Compound	System	Theory	Remark	log10 of the net rate per site in s⁻¹ at 150 °C, ignoring competing reactions	log10 of the net rate per site in s⁻¹ at 250 °C, ignoring competing reactions	log10 of the net rate per site in s⁻¹ at 350 °C, ignoring competing reactions
bare amorphous Al2O3	reaction [C4H12NSi]* + Hf(NMe2)4 → NMe2* + [C4H12NSi]Hf(NMe2)3* (Hf(NMe2)4 = tetrakis(dimethylamido)hafnium) at a full inhibitor layer of (dimethylamino)trimethylsilane (bound by SiMe3(NMe2) → SiC4H12N* + CH3*; 0.9 per nm²), 1.11 nm² cell, gas at 10 Pa	transition-state theory on r2SCAN+rVV10	not checked against measurements; a higher saddle may lie on the way; an unconfirmed saddle; one patch of a glass that a learned potential made; the product can fall back, so it assumes a further step that takes 1 s; with estimated vibrations	-6.8	-8.8	-10.2
pristine Ru(0001)	reaction Ru(PhEt)(Et-chd) → Ru(PhEt)* + Et-chd* (Ru(PhEt)(Et-chd) = (1-ethyl-1,4-cyclohexadiene)(ethylbenzene)ruthenium) at a full inhibitor layer of acetic acid (bound by AcOH → C2H3O2* + ½ H2; 7.6 per nm²), 1.57 nm² surface unit cell, gas-phase pressure of 10 Pa	transition-state theory on optB88-vdW//r2SCAN+rVV10	not checked against measurements; a structure isn't fully relaxed; a surface atom is drawn up, over an unknown barrier; from a constrained structure, not a true saddle; its electronic state is in doubt; the final products' energy is unknown; with estimated vibrations	-64.5	-52.2	-43.9